{"formula": "AlTiVO6", "sg": "No. 102", "xc": "r²SCAN shifted to the HSE06 gap", "refractive index at 589 nm (E ⊥ c)": 2.74, "index of refraction along c at a wavelength of 589 nm": 2.92}
{"formula": "C12H13NO6", "sg": "No. 2", "xc": "r²SCAN+rVV10 shifted to the HSE06 gap", "refractive index for 589 nm light polarised at an angle of 46° to the b-axis": 1.50, "589 nm refractive index along an indicatrix axis inclined at 38° to a": 1.83, "refractive index at 43° from [001] at a wavelength of 589 nm": 1.94}
{"formula": "Cs2MgZnP2", "sg": "No. 72", "xc": "r²SCAN+rVV10 shifted to the HSE06 gap", "n (E ∥ a, λ = 589 nm)": 3.00, "n (E ∥ b, λ = 589 nm)": 2.81, "index of refraction along c at a wavelength of 589 nm": 3.03}
{"formula": "Cm4Zr3TiO14", "sg": "No. 166", "xc": "r²SCAN shifted to the HSE06 gap", "refractive index at 589 nm (E ⊥ c)": 2.15, "index of refraction along c at a wavelength of 589 nm": 2.17}
{"formula": "NaGeNbO5", "sg": "No. 15", "xc": "r²SCAN shifted to the HSE06 gap", "index of refraction for 589 nm light polarized perpendicular to the bc-plane": 1.95, "n (E ∥ b, λ = 589 nm)": 1.95, "index of refraction along c at a wavelength of 589 nm": 2.09}
{"formula": "CdIn6Br8", "sg": "No. 148", "xc": "r²SCAN+rVV10 shifted to the HSE06 gap", "refractive index at 589 nm (E ⊥ c)": 2.50, "index of refraction along c at a wavelength of 589 nm": 2.58}
{"formula": "CuZnF5", "sg": "C2/c", "xc": "r²SCAN shifted to the HSE06 gap", "refractive index for 589 nm light polarised at an angle of 43° to the b-axis": 1.86, "refractive index at 43° from [001] at a wavelength of 589 nm": 1.92, "refractive index nearly perpendicular to (100) at a wavelength of 589 nm": 2.06}
{"formula": "NaCuIn2Te4", "sg": "No. 82", "xc": "r²SCAN+rVV10 shifted to the HSE06 gap", "refractive index at 589 nm (E ⊥ c)": 3.49, "index of refraction along c at a wavelength of 589 nm": 3.35}
{"formula": "Ba4Te3Br2", "sg": "No. 12", "xc": "r²SCAN+rVV10 shifted to the HSE06 gap", "refractive index at 60° from [001] at a wavelength of 589 nm": 2.12, "589 nm refractive index along an indicatrix axis inclined at 24° to a": 2.22, "n (E ∥ b, λ = 589 nm)": 2.23}
{"formula": "Na2CuSi4O10", "sg": "No. 2", "xc": "r²SCAN shifted to the HSE06 gap", "refractive index for 589 nm light polarised at an angle of 33° to the b-axis": 1.53, "589 nm refractive index along an indicatrix axis inclined at 14° to a": 1.56, "refractive index at 28° from [001] at a wavelength of 589 nm": 1.57}
{"formula": "SrPdPtO6", "sg": "P312", "xc": "r²SCAN shifted to the HSE06 gap", "refractive index at 589 nm (E ⊥ c)": 0.28, "index of refraction along c at a wavelength of 589 nm": 1.81}
{"formula": "Cs2K3TlCl6", "sg": "No. 12", "xc": "r²SCAN+rVV10 shifted to the HSE06 gap", "refractive index at 47° from [001] at a wavelength of 589 nm": 1.67, "n (E ∥ b, λ = 589 nm)": 1.68, "589 nm refractive index along an indicatrix axis inclined at 32° to a": 1.68}
{"formula": "C10H11Br3N4NiO", "sg": "No. 2", "xc": "r²SCAN+rVV10 shifted to the HSE06 gap", "refractive index at 23° from [001] at a wavelength of 589 nm": 1.63, "refractive index for 589 nm light polarised at an angle of 30° to the b-axis": 1.88, "589 nm refractive index along an indicatrix axis inclined at 29° to a": 1.97}
{"formula": "SrSnO3", "sg": "No. 14", "xc": "r²SCAN shifted to the HSE06 gap", "refractive index at 19° from [001] at a wavelength of 589 nm": 1.90, "n (E ∥ b, λ = 589 nm)": 1.94, "589 nm refractive index along an indicatrix axis inclined at 42° to a": 1.94}
{"formula": "Li2NpSbTe4", "sg": "No. 10", "xc": "r²SCAN+rVV10 shifted to the HSE06 gap", "index of refraction for 589 nm light polarized perpendicular to the bc-plane": 3.96, "n (E ∥ b, λ = 589 nm)": 4.30, "index of refraction along c at a wavelength of 589 nm": 4.40}
{"formula": "C14H10O10", "sg": "No. 2", "xc": "r²SCAN+rVV10 shifted to the HSE06 gap", "589 nm refractive index along an indicatrix axis inclined at 47° to a": 1.53, "refractive index at 50° from [001] at a wavelength of 589 nm": 2.37, "refractive index for 589 nm light polarised at an angle of 40° to the b-axis": 2.44}